LDA gives Ca3SSe2 [Immm] a formation energy of -2.2 eV per atom.

PET-OMat-S (machine-learned potential) predicts that ordered AgBTe1.5Se0.5 [C2] has a formation energy of 0.1 eV per atom.

PET-OMat-S (machine-learned potential) predicts that CaWS4 [I41/a] has a formation energy of -0.9 eV per atom.

LAK gives SrRuSn3 [I4mm] a formation energy of -0.3 eV per atom.

MACE-MPA-0 (machine-learned potential) predicts that MgCd2SbClI2 [Pm] has a formation energy of -0.8 eV per atom.

r2SCAN+D3(BJ) predicts that RbKCaSnO4 [P2/m] has a formation energy of -2.2 eV per atom.

HSE06 gives La2AgC [R-3m] a formation energy of -0.1 eV per atom.

PBEsol gives MnNiSi4 [P4/mmm] a formation energy of -0.4 eV per atom.